Computed values

When Pt9CoMn2 (P-3m1, no. 164) is calculated with GGA-PBEsol (remark: not the ground state), the bulk modulus is 254 GPa.